Calculated properties

HSE06 run on tetragonal MnSrSbF(101) surface [P4/nmm], outermost layer Sr, subsurface MnF, from the bulk band edges finished: electron affinity = 1.66 eV
HSE06 run on orthorhombic Al2CuSi2O7F2(010) surface [Pnma], outermost layer F, subsurface Al, from the bulk band edges finished: electron affinity = 6.19 eV
HSE06 run on trigonal CsK2ScP2O8(01-11) surface [P-3m1], outermost layer half a plane of CsO2, subsurface K, from the bulk band edges finished: electron affinity = 0.31 eV
HSE06 run on monoclinic C16H14CaN2O4(110) surface [C2/c], outermost layer half a plane of H, subsurface H, from the bulk band edges finished: electron affinity = 2.26 eV